DFT (r2SCAN) run on Mn-Al compound Mn5Al8 [I-43m, no. 217] finished: D_calc = 4.41 g/cm^3, formation energy ΔEcp relative to the most competing phases = 11 meV atom⁻¹, cohesive energy per atom = 3.73 eV per atom, density of states at the Fermi level = 0.35 per eV per atom
DFT (r2SCAN) run on manganese iron boride (MnFe2B) [Pnma, no. 62] finished: D_calc = 7.14 g/cm^3, formation energy ΔEcp relative to the most competing phases = 51 meV atom⁻¹, cohesive energy per atom = 4.87 eV per atom, density of states at the Fermi level = 0.34 per eV per atom
DFT (r2SCAN) run on Sc2W3C5 [R-3m] finished: D_calc = 10.63 g/cm^3, formation energy ΔEcp relative to the most competing phases = 97 meV atom⁻¹, cohesive energy per atom = 7.32 eV per atom, density of states at the Fermi level = 0.37 per eV per atom
DFT (r2SCAN) run on Rh5Ge3 [R-3m] finished: D_calc = 10.04 g/cm^3, formation energy ΔEcp relative to the most competing phases = 17 meV atom⁻¹, cohesive energy per atom = 5.34 eV per atom, density of states at the Fermi level = 0.40 per eV per atom [lab value: Rh5Ge3 (Pbam): density = 10.6 g/cm³ (experimental, not X-ray)]
DFT (r2SCAN) run on Mn-Fe-Sn compound MnFe2Sn3 [Cmmm, no. 65] finished: D_calc = 7.74 g/cm^3, formation energy ΔEcp relative to the most competing phases = 40 meV atom⁻¹, cohesive energy per atom = 3.70 eV per atom, density of states at the Fermi level = 0.62 per eV per atom
DFT (r2SCAN) run on scandium titanium nitride (Sc2Ti6N7) [Fm-3m, no. 225] finished: D_calc = 4.97 g/cm^3, formation energy ΔEcp relative to the most competing phases = 35 meV atom⁻¹, cohesive energy per atom = 6.55 eV per atom, density of states at the Fermi level = 0.40 per eV per atom
DFT (r2SCAN) run on Fe6Ga5 [C2/m] finished: D_calc = 7.84 g/cm^3, formation energy ΔEcp relative to the most competing phases = 11 meV atom⁻¹, cohesive energy per atom = 3.94 eV per atom, density of states at the Fermi level = 0.41 per eV per atom
DFT (r2SCAN) run on radium strontium tungsten oxide (RaSrWO5) [Pnma, no. 62] finished: D_calc = 8.06 g/cm^3, formation energy ΔEcp relative to the most competing phases = 26 meV atom⁻¹, cohesive energy per atom = 6.08 eV per atom
DFT (r2SCAN) run on Al2ZnAs2Te [Pca21, no. 29] finished: D_calc = 4.46 g/cm^3, formation energy ΔEcp relative to the most competing phases = 33 meV atom⁻¹, cohesive energy per atom = 3.35 eV per atom
r2SCAN+rVV10 run on Cu2Zr4KSi4P2Se2F [P-4m2, no. 115] finished: D_calc = 5.15 g/cm^3, cohesive energy per atom = 5.30 eV per atom, density of states at the Fermi level = 0.161 per eV per atom
r2SCAN+rVV10 run on titanium tin oxide (TiSn6O8) [I-4, no. 82] finished: D_calc = 5.24 g/cm^3, cohesive energy per atom = 5.00 eV per atom
DFT (r2SCAN) run on sodium titanium nitride (Na3Ti14N18) [P-31m, no. 162] finished: D_calc = 4.51 g/cm^3, formation energy ΔEcp relative to the most competing phases = 41 meV atom⁻¹, density of states at the Fermi level = 0.27 per eV per atom
DFT (r2SCAN) run on hafnium niobium carbide (Hf2Nb3C2) [I4/mmm, no. 139] finished: D_calc = 10.26 g/cm^3, formation energy ΔEcp relative to the most competing phases = 63 meV atom⁻¹, cohesive energy per atom = 7.32 eV per atom, density of states at the Fermi level = 0.62 per eV per atom
DFT (r2SCAN) run on NiBO3 [R-3, no. 148] finished: D_calc = 4.74 g/cm^3, formation energy ΔEcp relative to the most competing phases = 33 meV atom⁻¹, cohesive energy per atom = 5.65 eV per atom
DFT (r2SCAN) run on scandium tantalum boride (ScTaB4) [P6/mmm, no. 191], spin polarisation off finished: D_calc = 7.89 g/cm^3, cohesive energy per atom = 7.06 eV per atom, density of states at the Fermi level = 0.134 per eV per atom
r2SCAN+rVV10 run on In3GaN4 [I-42m] finished: D_calc = 6.81 g/cm^3, formation energy ΔEcp relative to the most competing phases = 32 meV atom⁻¹, cohesive energy per atom = 4.01 eV per atom
DFT (r2SCAN) run on barium titanium oxide (BaTi4O9) [Pmmn, no. 59] finished: D_calc = 4.50 g/cm^3, formation energy ΔEcp relative to the most competing phases = 9 meV atom⁻¹, cohesive energy per atom = 6.67 eV per atom [lab value: density = 4.6 g/cm³ (pycnometric)]
DFT (r2SCAN) run on RbHf2TaN4 [P63mc] finished: D_calc = 10.66 g/cm^3, formation energy ΔEcp relative to the most competing phases = 118 meV atom⁻¹, cohesive energy per atom = 6.47 eV per atom, density of states at the Fermi level = 0.15 per eV per atom
DFT (r2SCAN) run on Ta-Nb-Al compound Ta4Nb2Al7 [R-3m, no. 166] finished: D_calc = 8.69 g/cm^3, formation energy ΔEcp relative to the most competing phases = 42 meV atom⁻¹, cohesive energy per atom = 5.72 eV per atom, density of states at the Fermi level = 0.61 per eV per atom
rev-vdW-DF2 run on SiAsS [P-1] finished: D_calc = 3.24 g/cm^3, formation energy ΔEcp relative to the most competing phases = 58 meV atom⁻¹
DFT (r2SCAN) run on Nb2Ta2C3As2 [R-3m, no. 166] finished: D_calc = 9.92 g/cm^3, cohesive energy per atom = 6.89 eV per atom, density of states at the Fermi level = 0.279 per eV per atom
r2SCAN+rVV10 run on K4(HNO3)3(NO3)4 [P1] finished: D_calc = 2.12 g/cm^3, formation energy ΔEcp relative to the most competing phases = 25 meV atom⁻¹, cohesive energy per atom = 3.80 eV per atom
rev-vdW-DF2 run on Ta2CTe2 [P-3m1, no. 164] finished: D_calc = 10.66 g/cm^3, formation energy ΔEcp relative to the most competing phases = -9 meV atom⁻¹, density of states at the Fermi level = 0.17 per eV per atom
DFT (r2SCAN) run on CoRuAlSi [P4/nmm] finished: D_calc = 7.58 g/cm^3, cohesive energy per atom = 5.44 eV per atom, density of states at the Fermi level = 0.191 per eV per atom
DFT (r2SCAN) run on zirconium molybdenum oxide (Zr34Mo2O37) [Amm2, no. 38] finished: D_calc = 6.98 g/cm^3, formation energy ΔEcp relative to the most competing phases = 121 meV atom⁻¹, cohesive energy per atom = 7.05 eV per atom, density of states at the Fermi level = 0.07 per eV per atom
r2SCAN+rVV10 run on Cd3TeSeS [P3m1] finished: D_calc = 5.47 g/cm^3, formation energy ΔEcp relative to the most competing phases = 34 meV atom⁻¹, cohesive energy per atom = 2.69 eV per atom
r2SCAN+rVV10 run on BeSr2SiH2 [P63/mmc, no. 194] finished: D_calc = 3.15 g/cm^3, formation energy ΔEcp relative to the most competing phases = 55 meV atom⁻¹, cohesive energy per atom = 3.36 eV per atom, density of states at the Fermi level = 0.13 per eV per atom
DFT (r2SCAN) run on Ir-Ti-Al compound Ir2TiAl [I4/mmm, no. 139] finished: D_calc = 13.33 g/cm^3, formation energy ΔEcp relative to the most competing phases = 73 meV atom⁻¹, cohesive energy per atom = 6.64 eV per atom, density of states at the Fermi level = 0.58 per eV per atom
DFT (r2SCAN) run on thallium zinc rhodium selenide (TlZnRhSe3) [R3m, no. 160] finished: D_calc = 7.35 g/cm^3, formation energy ΔEcp relative to the most competing phases = 36 meV atom⁻¹, cohesive energy per atom = 3.35 eV per atom
r2SCAN+rVV10 run on K2Sn2O3 [C2/m] finished: D_calc = 4.23 g/cm^3, formation energy ΔEcp relative to the most competing phases = -47 meV atom⁻¹, cohesive energy per atom = 4.11 eV per atom [lab value: K2Sn2O3 (rhombohedral, R-3m): density = 3.98 g/cm³]
r2SCAN+rVV10 run on Ca15MgBi8I8 [Pc] finished: D_calc = 4.98 g/cm^3, formation energy ΔEcp relative to the most competing phases = 23 meV atom⁻¹, cohesive energy per atom = 3.43 eV per atom
DFT (r2SCAN) run on monoclinic double perovskite NbScSr2O6 finished: D_calc = 5.19 g/cm^3, formation energy ΔEcp relative to the most competing phases = -64 meV atom⁻¹, cohesive energy per atom = 6.53 eV per atom